Computed values

When a neutral Mo vacancy (next to 2 Mo, 4 Ta and 2 W) in Ta3W3Mo2 (space group Amm2) (32-atom cell) is calculated with HSE06 hybrid DFT, the density of states within about 0.4 eV of the Fermi energy is 0.571 states/eV per atom.
We ran OFR2 on a neutral Mg-on-Ir antisite (14-fold site) in Mg2Ir5B2As (space group P4/mbm) (40-atom cell) and found that its density of states within about 0.4 eV of the Fermi energy is 0.284 states/eV per atom.
We ran r2SCAN meta-GGA on a neutral Ir monovacancy (V(Ir)) in cubic Ge2 Ir1 (space group #225) (24-atom supercell) and found that its density of states within about 0.4 eV of the Fermi energy is 0.431 states/eV per atom.
When a neutral Si monovacancy (V(Si)) (site 1 of 3) in orthorhombic Si3 Ti13 (space group #25) (32-atom supercell) is calculated with r2SCAN meta-GGA, the density of states within about 0.4 eV of the Fermi energy is 0.964 states/eV per atom.
When neutral Zr on the Mg site (Zr(Mg)) in orthorhombic Mg1 N1 Zr3 (space group #47) (30-atom supercell) is calculated with r2SCAN+D3(BJ)-ATM, the density of states within about 0.4 eV of the Fermi energy is 0.661 states/eV per atom.
When a neutral In monovacancy (V(In)) in cubic Cu1 In1 Ni4 (space group #216) (24-atom supercell) is calculated with r2SCAN meta-GGA (remark: not the ground state; doubtful), the density of states within about 0.4 eV of the Fermi energy is 0.985 states/eV per atom.
We ran r2SCAN+rVV10 on hexagonal Fe3 Ge2 Zr1 (space group #194) and found that its density of states within about 0.4 eV of the Fermi energy is 0.643 states/eV per atom, its spin polarization near the Fermi level is -12.24 % and its maximum spin magnetic moment on a single atom is 2.816 Bohr magnetons.
We ran r2SCAN meta-GGA on Sc3ZrN4 (space group Cmmm) and found that its density of states within about 0.4 eV of the Fermi energy is 0.157 states/eV per atom.
We ran vdW-DF3-opt1 on cubic C1 Mg2 O1 Sc6 (space group #225) and found that its density of states within about 0.4 eV of the Fermi energy is 0.945 states/eV per atom.
When Pt at the Ir position (Pt(Ir)) in tetragonal Ir1 Mg4 Zn1 (space group #140) (1 in every 8 substituted) is calculated with GGA-PBEsol, the density of states within about 0.4 eV of the Fermi energy is 0.407 states/eV per atom.
When a neutral Ni monovacancy (V(Ni)) (6-fold site) in rhombohedral Co3 Cu1 Ni2 S8 (space group #160) (28-atom supercell) is calculated with r2SCAN meta-GGA, the density of states within about 0.4 eV of the Fermi energy is 0.542 states/eV per atom.
We ran GGA-PBEsol on monoclinic Ba4 Cd4 Pd5 Rh3 (space group #8) and found that its density of states within about 0.4 eV of the Fermi energy is 0.600 states/eV per atom, its maximum phonon frequency at Γ (simulation cell) is 215.0 cm⁻¹ and its alloy formation enthalpy from the Pmmn parent compounds BaPd2Cd and BaRh2Cd is 28.16 meV per atom.
When Au substituting for Ti in Ti2ZnN (space group P63/mmc) (1 in 16) is calculated with r2SCAN meta-GGA, the density of states within about 0.4 eV of the Fermi energy is 0.489 states/eV per atom.
When a neutral Te monovacancy (V(Te)) (site 2 of 2) in tetragonal Bi1 In4 Te3 (space group #139) (32-atom supercell) is calculated with AM05, the density of states within about 0.4 eV of the Fermi energy is 0.383 states/eV per atom.
We ran HSE06 hybrid DFT on rhombohedral Ca2 Ru1 Zn3 (space group #166) and found that its density of states within about 0.4 eV of the Fermi energy is 0.394 states/eV per atom.
When tetragonal Ga1 Ir3 Si4 Y2 (space group #115) is calculated with rev-vdW-DF2, the density of states within about 0.4 eV of the Fermi energy is 0.485 states/eV per atom.
We ran r2SCAN+rVV10 on 1T-niobium disulfide and found that its density of states within about 0.4 eV of the Fermi energy is 0.517 states/eV per atom.
We ran HSEsol on Na at the Ca position (Na(Ca)) in tetragonal Al5 Ca1 Rh1 (space group #123) (1 in every 4 substituted) (remark: doubtful) and found that its density of states within about 0.4 eV of the Fermi energy is 0.310 states/eV per atom.
We ran HSE06 hybrid DFT on a neutral Cu monovacancy (V(Cu)) (site 1 of 2) in tetragonal Al2 Cu2 Ir1 Pt1 Ti2 (space group #115) (32-atom supercell) and found that its density of states within about 0.4 eV of the Fermi energy is 0.467 states/eV per atom.
We ran GGA-PBEsol on a neutral Ag self-interstitial (Ag(i)) in tetragonal Ag1 Mg5 Rh1 (space group #123) (28-atom supercell) and found that its density of states within about 0.4 eV of the Fermi energy is 0.404 states/eV per atom.
We ran v2-sregTM on a neutral Pu monovacancy (V(Pu)) in hexagonal plutonium disilicide (space group #191) (36-atom supercell) (remark: not the ground state) and found that its density of states within about 0.4 eV of the Fermi energy is 1.424 states/eV per atom, its spin polarization near the Fermi level is 62.34 %, its total spin magnetic moment of the cell is 59.06 Bohr magnetons and its maximum spin magnetic moment on a single atom is 5.036 Bohr magnetons.
We ran TM on cubic Au4 Mg3 Sn1 (space group #229) and found that its density of states within about 0.4 eV of the Fermi energy is 0.285 states/eV per atom.
We ran HISS on monoclinic Nb3 S1 (space group #5) and found that its density of states within about 0.4 eV of the Fermi energy is 0.372 states/eV per atom.
We ran DFT-LDA on a neutral Sn monovacancy (V(Sn)) in cubic Ag7 Sn1 (space group #225) (32-atom supercell) and found that its density of states within about 0.4 eV of the Fermi energy is 0.295 states/eV per atom.
We ran r2SCAN+SOC on a neutral Ag monovacancy (V(Ag)) in tetragonal Ag1 Au1 Pd1 Sc1 (space group #119) (32-atom supercell) and found that its density of states within about 0.4 eV of the Fermi energy is 0.421 states/eV per atom.
When Pt at the Ge position (Pt(Ge)) in trigonal niobium digermanide (space group #153) (1 in every 18 substituted) is calculated with GGA-PBEsol, the density of states within about 0.4 eV of the Fermi energy is 0.380 states/eV per atom.
We ran SOGGA on Ta at the Hf position (Ta(Hf)) in tetragonal Hf2 Ir9 Zr1 (space group #123) (1 in every 4 substituted) and found that its density of states within about 0.4 eV of the Fermi energy is 0.654 states/eV per atom.
We ran MS-PBEl on tetragonal Mn1 Pt8 (space group #139) and found that its density of states within about 0.4 eV of the Fermi energy is 1.079 states/eV per atom, its spin polarization near the Fermi level is 20.73 % and its maximum spin magnetic moment on a single atom is 3.903 Bohr magnetons.
When neutral Pd on the Au site (Pd(Au)) in orthorhombic Ag5 Au2 Pd1 (space group #55) (32-atom supercell) is calculated with r2SCAN+SOC, the density of states within about 0.4 eV of the Fermi energy is 0.274 states/eV per atom.
When a neutral O monovacancy (V(O)) (site 6 of 8) in orthorhombic Hf2 Nb1 O8 Ti1 (space group #25) (24-atom supercell) is calculated with v2-sregTM, the density of states within about 0.4 eV of the Fermi energy is 0.238 states/eV per atom.
We ran r2SCAN meta-GGA on C at the O position (C(O)) in monteponite (cadmium oxide) (1 in every 16 substituted) (remark: doubtful: the average over energy may be far from the value at the Fermi level itself, and can even change the other way) and found that its density of states within about 0.4 eV of the Fermi energy is 0.251 states/eV per atom.
When Ga at the Sb position (Ga(Sb)) in tetragonal La2 Sb2 Y1 (space group #127) (1 in every 16 substituted) is calculated with r2SCAN+SOC, the density of states within about 0.4 eV of the Fermi energy is 0.787 states/eV per atom.